First-principles data

- ordered BeBr1.5Cl0.5 in Cm, #8: DFT (LDA) (remark: doubtful: it includes the strain energy of another functional's geometry) energy of mixing ΔE_mix (reference states: BeCl2 and BeBr2, both in space group Ibam) 4.649 meV per atom
- BeBrCl in Ima2, #46: PBE+D3 (remark: doubtful: it includes the strain energy of another functional's geometry) energy of mixing ΔE_mix (reference states: BeCl2 and BeBr2, both in space group Ibam) 5.208 meV per atom